Calculated properties

[r²SCAN+rVV10] (0001)-oriented AlN with NH₂ (θ = 0.75) and NH₃ (θ = 0.25) preadsorbed on separate top Al atoms, plus HF adsorbed at an areal density of 4.0 × 10¹⁴ cm⁻², 1.00 nm² cell (remark: from a provisional projection; the polar slab has an unscreened field): mean F-Al ICOHP (added F bonded to 1 Al) = -7.10 eV, mean F-Al bond order ICOBI (added F bonded to 1 Al) = 0.54
[r²SCAN+rVV10] initially bare Al(110), after adsorbing 6.7 F per nm², 0.90 nm² cell (remark: a rebuilt layer, which a real surface needn't reach; from a provisional projection): mean F-Al ICOHP (added F bonded to 2 Al) = -4.68 eV, mean F-Al bond order ICOBI (added F bonded to 2 Al) = 0.36
[r²SCAN+rVV10] fluorinated α-Al₂O₃ (0001) surface, bridging F density 15.3 nm⁻², following replacement of 0.7 O nm⁻² at 2 F per O, 1.37 nm² cell (remark: a rebuilt layer, which a real surface needn't reach; from a provisional projection): mean F-Al ICOHP (added F bonded to 3 Al, with at least one of those over 0.6 Å above it) = -3.80 eV, mean F-Al bond order ICOBI (added F bonded to 3 Al, with at least one of those over 0.6 Å above it) = 0.27